At the harmonic transition-state theory on r²SCAN+rVV10//rev-vdW-DF2 level, *SiCl₃I → *SiCl₂I + *Cl on NiSi₂(111) (Si-terminated) (remark: the same calculation in rev-vdW-DF2 missed its lab check on barriers) shows a log10 of the forward rate constant in s⁻¹ (200 °C) of 0.6, a log10 of the forward rate constant in s⁻¹ (300 °C) of 2.9, a log10 of the forward rate constant in s⁻¹ (400 °C) of 4.5, a log10 of the backward rate constant in s⁻¹ (300 °C, per site at unit coverages) of -8.0 and a log10 of the reaction probability per collision from the gas (300 °C) of -9.8.

According to HSE06-D3(BJ) on r²SCAN+rVV10 geometries, a bilayer of WSSe (S-W-Se from the bottom) on MoSSe (S-Mo-Se from the bottom) in AbA AbA stacking (stacking written from the bottom layer up, anion sites capitalized, lattice mismatch fully accommodated by strain) (remark: not checked against measurements; sensitive to the layer spacing, which this method didn't relax) has an energy relative to AbA BcB stacking of 131.63 meV per unit cell.

At the r²SCAN ΔSCF on r²SCAN+rVV10 geometries level, an In atom (in C2H7InNO; bonded to O and N, and to 2 O of the surface) of the adsorbed product of the step O-In(NMe2)2* + H2O → O-In(NMe2)(OH)* + HNMe2 (earlier: In(NMe2)3 monomer binds at O-H and loses NMe2 as HNMe2) on a-InGaZnO₄ with OH coverage of 6.9 nm⁻² (adsorbed at a surface density of 0.86 × 10¹⁴ per cm²) (remark: not checked against measurements; one small patch, and a learned potential made the glass; the surface is metastable, as it has a lower form; the product may have lower forms) shows a core-level In 3d5/2 binding-energy shift (relative to In bonded to 3 N in gaseous In(NMe2)3) of -0.21 eV, an initial-state part of the In 3d5/2 shift (relative to In bonded to 3 N in gaseous In(NMe2)3) of 0.46 eV and a final-state (screening) part of the In 3d5/2 shift (relative to In bonded to 3 N in gaseous In(NMe2)3) of -0.67 eV.

At the ωB97X-D3(BJ) level, the gas-phase oxidative addition Pt(CH3)2(cod) + Si2H6 → Pt(SiH3)2(CH3)2(cod) (cod: 1,5-cyclooctadiene) shows a Si-Si distance (broken bond, in the product) of 3.01 Å, a Si-Si Mayer bond order (broken bond, in the product) of 0.15, a Pt-Si distance (shorter new bond in the product) of 2.33 Å, a Pt-Si Mayer bond order (shorter new bond in the product) of 0.88, a Pt-Si distance (longer new bond in the product) of 2.39 Å and a Pt-Si Mayer bond order (longer new bond in the product) of 0.78.

According to r²SCAN+rVV10, a slab model of the orthorhombic Pca21 Hf₀.₅Zr₀.₅O₂ (001) surface (free-standing, 5 cation layers) (polar c axis, alternating Hf/Zr layers, bare surfaces named for the polarization before relaxation) (remark: not checked against measurements; the film left that phase as it relaxed, and what it became depends on the search) has a mean cation Bader charge in cation layer 1 (counted from the polarization's positive face) of 2.60 e, a mean cation Bader charge in cation layer 2 (counted from the polarization's positive face) of 2.66 e, a mean cation Bader charge in cation layer 3 (counted from the polarization's positive face) of 2.66 e, a mean cation Bader charge in cation layer 4 (counted from the polarization's positive face) of 2.64 e and a mean cation Bader charge in cation layer 5 (counted from the polarization's positive face) of 2.59 e.

According to HSE06, W_C in C (carbon) (space group Fd-3m) (lowest-energy structure taken separately for each charge) has a transition level above valence band (+1/0) of 1.25 eV, a pressure coefficient of the transition level's height above the valence band (+1/0) of 1 meV/GPa and a pressure coefficient of the transition level's depth below the conduction band (+1/0) of 4 meV/GPa.

At the r²SCAN on HSE06 geometries level, a Clᵢ-S_Si pair in Si (silicon) (charge 0, spin 1/2, about Cs symmetry, nucleus: Si with 4 Si at 2.35 to 2.36 Å, 5.61 Å from the atom with the most spin, mean of 2 alike) shows a net spin on the atom (in its Voronoi cell) of 0.019 electrons.

According to r²SCAN on r²SCAN+rVV10 geometries, a Cl atom (bonded to Mo, and to Ir of the surface; Cl-Mo 2.72 Å, Cl-surface Ir 2.38 Å) of intact adsorbed MoO2Cl2 on pristine Ir(111) (adsorbed at a surface density of 0.98 × 10¹⁴ per cm²) (remark: partly dissociated, with a bond stretched by over 18%; at best metastable, as a reacted form is lower) has a Bader charge of Cl (ground state) of -0.47 e, a Bader charge of Cl (with the core hole, counting its charge) of 0.01 e and an adsorbate's gain of Bader electrons with the core hole (which overstates the charge transfer) of 0.64.